| formula | symmetry | method | remark | enthalpy of formation [eV atom⁻¹] |
|---|---|---|---|---|
| C12H8N2Te4 | P-1 | mBEEF | doubtful: it includes the strain energy of another functional's geometry | 0.23 |